We ran GAM on AlAsSiS (space group P3m1) and found that its hole mass (harmonic mean over directions) is 0.511 m_e.

When Ga₃AlN₄ (space group R3m) is calculated with PBEsol, the lowest optical phonon at the zone centre (negative if imaginary) is 103.2 cm⁻¹, the mean electronic relative permittivity is 5.583, the long-wavelength refractive index (mean over directions) is 2.363 and the birefringence (extraordinary less ordinary index) is -0.007.

When lithium hexafluorotitanate (space group P-31m) is calculated with M05-2X, the computed band gap is 11.03 eV.

We ran vdW-DF3-opt1 on BaPbHf2O6 (space group Cm) and found that its volume is 15.7 Å³ per atom.